formula	space group	case	method	layer thickness d (OD = 3, λ = 193 nm) [nm]	film RI at 193 nm	film extinction coefficient at 193 nm
Mg2Rh3Al	Cmmm	gap: HSE06	r²SCAN, with independent particles	75	1.45	1.46
Ti6Rh7Ga16 intermetallic	Fm-3m	gap: HSE06	r²SCAN, with independent particles	47	1.96	2.27